Compound & Symmetry & Case & Method & Shortest interatomic distance from S in the bulk crystal (charge state +1) [Å] & q_Löwdin(S), bulk, defect charge +1 [e] \\
\hline
AlAs (aluminium arsenide) & No. 216 & substitutional S on the As site at the Al-core 30° Shockley partial, Burgers vector 1/6⟨112⟩, line along ⟨110⟩, glide plane (111), core structure: glide set, with its core atoms paired along the line, one defect per 16.1 Å of line & r2SCAN & 2.47 & -0.24 \\